Computed values

| Compound | System | Theory | d(Ru–N) of the new bond in the product [Å] |
|---|---|---|---|
| TiN(111):NH (one NH in each N site of the next layer to grow) | reaction N-H* + RuCp2 → N-Ru(C5H5)* + CpH (RuCp2 = bis(cyclopentadienyl)ruthenium), 0.93 nm² cell | r²SCAN+rVV10 | 2.06 |